First-principles data

crystal  case  functional  remark  result
the gas-phase dissociative ionization e⁻ + IrCp(CO)(NCMe) → IrCp(NCMe)⁺ (rearranged) + CO + 2 e⁻  NCMe: acetonitrile  ωB97M-V//ωB97X-D3(BJ)  not checked against measurements; far from the other functionals  thermochemical threshold Eth(0 K) 8.35 eV
a Si dangling bond (backed by two Si and one O) with added NH2 near the interface of HfO2 on Si(001)  0.6 Å into the Si from interface 2, the lower (001) face of Si against HfO2  DFT-HSE06  one site in one model; the passivant also bonds to other atoms; its depth differs with its charge  total spin magnetic moment (q = 0) 0.00 μB
gas-phase ion-pair formation e⁻ + Si(NiPr2) → Si⁻ + NiPr2⁺ (rearranged) + e⁻  -  CCSD(T)//ωB97X-D3(BJ)  not checked against measurements  thermochemical threshold Eth(0 K) 7.16 eV
β-silicon nitride  Mg_Si–Ti_Si, total magnetic moment 0 μB for q = 0 and 1 μB for q = -1, metastable configuration at q = -1  DFT-r2SCAN  the spin is unsure; this method missed its lab check  (0/-) defect level above the top of the valence band 0.25 eV; (0/-) defect level below the bottom of the conduction band 4.74 eV